DFT results

With rev-vdW-DF2//r²SCAN+rVV10, we obtain for the reaction Zr* + 4 F* + 3 Hacac(g) → Zr vacancy + ZrF(acac)3(g) + 3 HF(g) at a top Zr atom (originally bonded to 6 F; already out on the surface, 6.4 Å from its lattice site) on fluorinated monoclinic ZrO2(-111), with 18.0 F per nm² (in a rebuilt form of the surface, 1.33 nm² cell) (remark: r2SCAN+rVV10 missed its lab check on which materials etch; the surface has many rebuilt forms, and lower ones may exist; the surface is metastable, as it has a lower form) an overall energy of reaction per atom etched of 2.11 eV.

Calculations on the reaction Al* + 3 F* + 2 H(Me2amd)(g) → Al vacancy + AlF(Me2amd)2(g) + 2 HF(g) (Me2amd = N,N'-dimethylacetamidinate) at a top Al atom (originally bonded to 6 F) on 6-coordinate surface site on α-AlF3(01-12) (surface unit cell of 1.92 nm²) with rev-vdW-DF2//r²SCAN+rVV10 (remark: r2SCAN+rVV10 missed its lab check on which materials etch) yield an overall energy of reaction per atom etched of 5.06 eV.

With r²SCAN+rVV10, we obtain for the reaction Hf* + 4 F* + en(g) → Hf vacancy + HfF4(en)(g) (en = ethylenediamine) at a top Hf atom (originally bonded to 6 F) on HfF4 (100) surface (surface unit cell of 1.52 nm²) (remark: not checked against measurements) an overall energy of reaction per atom etched of 1.62 eV.

With r²SCAN+rVV10, we obtain for the reaction Hf* + 4 F* + 4 Zn(C2H5)2(g) → Hf(C2H5)4(g) + 4 ZnF(C2H5)(g) at the added Hf atom (originally bonded to 6 F) on HfF4(100) with one added HfF4 unit (surface unit cell of 1.52 nm²) (remark: this method missed its lab check on which materials etch) an overall energy of reaction per atom etched of 6.99 eV.

Calculations on the reaction Zr* + 4 F* + 2 THF(g) → ZrF4(THF)2(g) at the added Zr atom (originally bonded to 6 F) on β-ZrF4(100) with one added ZrF4 unit (1.54 nm² cell) with rev-vdW-DF2//r²SCAN+rVV10 (remark: not checked against measurements) yield an overall energy of reaction per atom etched of -0.32 eV.

With ωB97M-V//r²SCAN+rVV10, we obtain for the reaction Ga* + 3 F* + 3 HCOOH(g) → Ga(HCOO)3(g) + 3 HF(g) at the added Ga atom (originally bonded to 6 F) on GaF3(01-12) with one added GaF3 unit (surface unit cell of 2.01 nm²) (remark: r2SCAN+rVV10 missed its lab check on which materials etch) an overall energy of reaction per atom etched of 2.15 eV.

With RPBE//r²SCAN+rVV10, we obtain for the reaction Cu* + Cl* + dmpe(g) → Cu vacancy + CuCl(dmpe)(g) (dmpe = 1,2-bis(dimethylphosphino)ethane) at a top Cu atom (originally bonded to 3 Cl) on CuCl(110) (1.60 nm² cell) (remark: not checked against measurements; the whole slab distorted, so it may not be the real surface) an overall energy of reaction per atom etched of -0.73 eV.

With ωB97M-V//r²SCAN+rVV10, we obtain for the reaction Y* + 3 Htfac(g) → Y vacancy holding 3 H + Y(tfac)3(g) (tfac = trifluoroacetylacetonate) at a top Y atom (originally bonded to 5 O) on bare (111) facet of bixbyite-structured Y2O3 (surface unit cell of 1.94 nm²) (remark: r2SCAN+rVV10 missed its lab check on which materials etch) an overall energy of reaction per atom etched of -1.97 eV.